Computed values

Within r2SCAN meta-GGA, tetragonal SrSnN2 (I-42d, No. 122) (remark: signs depend on the cell's orientation) is found to have a Pockels coefficient r63 of -3.32 pm/V and a Pockels coefficient r41 of -1.86 pm/V.
Within r2SCAN meta-GGA, monoclinic Ba3B6O11F2 (P2_1, No. 4) (remark: signs depend on the cell's orientation) is found to have a Pockels coefficient r52 of 0.34 pm/V and a Pockels coefficient r43 of 0.23 pm/V.
Within r2SCAN meta-GGA, monoclinic RbCO2N5 (Cc, No. 9) (remark: signs depend on the cell's orientation) is found to have a Pockels coefficient r11 of -2.73 pm/V, a Pockels coefficient r23 of 2.63 pm/V, a Pockels coefficient r31 of 2.29 pm/V, a Pockels coefficient r42 of 1.86 pm/V, a Pockels coefficient r21 of 1.44 pm/V and a Pockels coefficient r51 of -1.10 pm/V.
orthorhombic Zn2VN3 (Cmc2_1, No. 36) was studied in r2SCAN meta-GGA (remark: signs depend on the cell's orientation), where its Pockels coefficient r33 equals -6.97 pm/V, its Pockels coefficient r42 equals 2.46 pm/V, its Pockels coefficient r23 equals 2.32 pm/V, its Pockels coefficient r51 equals 1.86 pm/V and its Pockels coefficient r13 equals 0.83 pm/V.
orthorhombic ZnSnAsP (I2_12_12_1, No. 24) was studied in r2SCAN meta-GGA (remark: signs depend on the cell's orientation), where its Pockels coefficient r63 equals -3.04 pm/V, its Pockels coefficient r41 equals -3.03 pm/V and its Pockels coefficient r52 equals -3.02 pm/V.
Within r2SCAN meta-GGA, trigonal MgTa2O6 (P321, No. 150) (remark: signs depend on the cell's orientation) is found to have a Pockels coefficient r41 of 0.81 pm/V and a Pockels coefficient r11 of 0.80 pm/V.
Within r2SCAN meta-GGA, Mg2ZnWN4 (I-42m) (remark: signs depend on the cell's orientation) is found to have a Pockels coefficient r41 of 1.47 pm/V and a Pockels coefficient r63 of 0.99 pm/V.
Within r2SCAN meta-GGA, In4SnS8 (R3m) (remark: signs depend on the cell's orientation) is found to have a Pockels coefficient r33 of 4.59 pm/V, a Pockels coefficient r22 of 1.90 pm/V, a Pockels coefficient r13 of -1.84 pm/V and a Pockels coefficient r51 of -1.38 pm/V.
Within r2SCAN meta-GGA, LiGaS2 (Pna21) (remark: signs depend on the cell's orientation) is found to have a Pockels coefficient r33 of -1.38 pm/V, a Pockels coefficient r23 of 0.72 pm/V, a Pockels coefficient r51 of 0.71 pm/V, a Pockels coefficient r13 of 0.71 pm/V and a Pockels coefficient r42 of 0.69 pm/V.
Within r2SCAN meta-GGA, orthorhombic MoO3 (Pna2_1, No. 33) (remark: signs depend on the cell's orientation) is found to have a Pockels coefficient r33 of 32.2 pm/V, a Pockels coefficient r13 of 2.36 pm/V, a Pockels coefficient r23 of -2.29 pm/V, a Pockels coefficient r42 of -0.25 pm/V and a Pockels coefficient r51 of -0.17 pm/V.
Within r2SCAN meta-GGA, monoclinic Zn2Si2SbAs3 (C2, No. 5) (remark: signs depend on the cell's orientation) is found to have a Pockels coefficient r32 of 2.35 pm/V, a Pockels coefficient r43 of 2.20 pm/V, a Pockels coefficient r41 of 2.02 pm/V, a Pockels coefficient r52 of 1.77 pm/V, a Pockels coefficient r63 of 1.73 pm/V and a Pockels coefficient r61 of -1.73 pm/V.
monoclinic GaAl2(PO4)3 (C2, No. 5) was studied in r2SCAN meta-GGA (remark: signs depend on the cell's orientation), where its Pockels coefficient r12 equals -0.55 pm/V, its Pockels coefficient r41 equals -0.50 pm/V, its Pockels coefficient r61 equals -0.44 pm/V, its Pockels coefficient r63 equals -0.40 pm/V, its Pockels coefficient r52 equals -0.35 pm/V and its Pockels coefficient r22 equals 0.29 pm/V.